- gas-phase reaction HfCpCl3 + Si(OH)(NH2)3 → Hf(OSi(NH2)3)Cl3 + CpH, second reactant: a molecular model of a silanol on nitride; surface modeled: silicon nitride: PW6B95-D3(BJ)//ωB97X-D3(BJ) (remark: not checked against measurements; another of the model's groups binds in the highest saddle, which may lie too low) enthalpy of activation at 298 K (singlet pathway, from separated reactants) 17.8 kJ/mol
- elementary step CH3CH* → CH2CH* + H* at the Co/Si-terminated (100) surface of CoSi: harmonic transition-state theory on RPBE//rev-vdW-DF2 log₁₀ of the forward rate constant kf (s⁻¹) at 200 °C 10.7, log₁₀ of the forward rate constant kf (s⁻¹) at 300 °C 11.2, log₁₀ of the forward rate constant kf (s⁻¹) at 400 °C 11.5, log10 of the site-normalized backward rate constant in s⁻¹ at unit coverages, 300 °C 10.0
- substitutional Re on the W site in freestanding WSi2N4 monolayer: HSE06 (remark: such sites, shapes and spins missed their lab check) M_tot (spin only, q = +1) 0.0 μ_B, nearest-neighbour Re–N distance in charge state +1 2.07 angstrom, QB(Re) at q = +1 1.60 e, M_tot (spin only, q = 0) 1 μ_B, nearest-neighbour Re–N distance in charge state 0 2.07 angstrom, QB(Re) at q = 0 1.62 e
- near-interface O dangling bond back-bonded to three Hf for amorphous HfO2 on monolayer WS2, within non-crystalline HfO2, 1.9 Å from interface no. 1: HSE06+D3(BJ) (remark: one site in one model; one charge is only metastable; the glass itself may hold the carrier; this method missed its lab check) Et − EV (0/-1, ML WS2) -0.64 eV, transition level below conduction band of monolayer WS2 (0/-1) 2.70 eV, Fermi level above the amorphous HfO2 VBM at which charge states 0 and -1 have equal formation energy 0.64 eV, E_CBM(a-HfO2) − ε(0/-1) 4.92 eV
- CH3CH2CH2CH2* dissociation to CH3CH2CH2CH* + H* over the hexagonal MoSi2(10-11) surface with Si termination: harmonic transition-state theory on RPBE//rev-vdW-DF2 log₁₀ of the forward rate constant kf (s⁻¹) at 200 °C 3.4, log₁₀ of the forward rate constant kf (s⁻¹) at 300 °C 5.0, log₁₀ of the forward rate constant kf (s⁻¹) at 400 °C 6.2, log10 of the site-normalized backward rate constant in s⁻¹ at unit coverages, 300 °C 3.9
- anatase TiO2 [I41/amd], vanadium (V, which isn't a vacancy) on Ti's site, in its lowest form at each charge: r2SCAN (remark: the supercell may bias an open shell's anisotropy; not checked against measurements) lowest diagonal component of the elastic dipole tensor in its principal axes, for charge state -1 and a Fermi level at the valence band edge (positive if it swells the crystal) -1.6 eV, middle principal elastic dipole moment at charge -1, Fermi level at VBM (sign convention: positive expands the crystal) 1.4 eV, maximum principal elastic dipole, charge -1, EF − E_VBM = 0 (positive for expansion) 5.2 eV
- TiAs2 [No. 58], structure optimized with r2SCAN, axes chosen so that b > a > c: PBEsol + Boltzmann transport with a constant relaxation time (remark: the same calculation in r2SCAN missed its lab check on Hall coefficients for a constant mean free path; so anisotropic that a polycrystal's value can lie far from the mean) ordinary Hall coefficient for B ∥ a and ωcτ ≪ 1 at 295 K (RH < 0 for electrons) -18.7 ×10⁻¹⁰ m³/C, weak-field ordinary Hall coefficient at 295 K with the magnetic field along the b axis -4.45 ×10⁻¹⁰ m³/C, normal Hall coefficient at 295 K in a weak magnetic field parallel to c (negative for n-type conduction) -38.4 ×10⁻¹⁰ m³/C, direction-averaged ordinary low-field Hall coefficient RH at 295 K (negative for electrons) -20.5 ×10⁻¹⁰ m³/C
- gaseous SiCl2(AsH3), name: (arsine)dichlorosilicon: binary-encounter-Bethe (BEB) theory on Hartree-Fock orbitals with an ωB97M-V threshold (remark: not checked against measurements) σ_max (total electron-impact ionization) 14.7 Å², position of the maximum in the electron ionisation cross-section 62 eV
- Cr(CO)6(ads) on clean Co(0001), molecular adsorbate, areal density 1.19 nm⁻²: rev-vdW-DF2 min. d(C–Co), adsorbate C to surface Co 1.85 angstrom
- ABC-type thermal ALD of Mo on Mo(110) (A = MoO2Cl2, B = NH3, C = H2), doses: 10 Pa for 2 s then 100 Pa for 10 s then 100 Pa for 10 s, with 5 s purges: a mean-field microkinetic model on rev-vdW-DF2 (worse than guessing on published processes) (remark: this model missed its lab check; saturation is unsure, as dense layers rebuild the surface; no growth of Mo, with solid Mo2N favoured; that may be false, as this functional puts deposition too far uphill) net growth per cycle (GPC) of Mo at 400 °C 0.00 atoms/nm²
- aqueous cleavage of the Al-O bond of [AlF2(H2O)3-OH2]⁺ by water, +3 explicit H2O, pure H2O, H2O exchange: ωB97M-V/C-PCM//B3LYP-D4 (remark: this method missed its lab check) reactant-complex free energy at 25 °C, referenced to the free reactants -0.5 kJ/mol, ΔG(separated reactants → TS) at 25 °C for Al–O rupture 29.0 kJ/mol, ΔG of the product complex vs. separated reactants (25 °C) -8.0 kJ/mol
- thermal ALD of NiSi on Ni/Si-terminated NiSi(111) using NiCl2 and then Si3H8, doses: 10 Pa for 2 s then 100 Pa for 10 s, with 5 s purges: a mean-field microkinetic model on r2SCAN+rVV10//rev-vdW-DF2 (worse than guessing on published processes) (remark: this model missed its lab check; growth from the precursor alone may be false; some by-products' volatility is assumed; self-limited growth; the amount may depend on the film's assumed reach) net growth per cycle (GPC) of Ni at 200 °C 8.0 atoms/nm², net growth per cycle (GPC) of Si at 200 °C 8.2 atoms/nm²